Simulation summary

| Formula | Space group | System | Method | Transition level above valence band (0/-1) [eV] | Transition level above valence band (-1/-2) [eV] |
|---|---|---|---|---|---|
| rutile SnO2 | P42/mnm | Mg on Sn's site | PBE0 | 1.33 | 1.59 |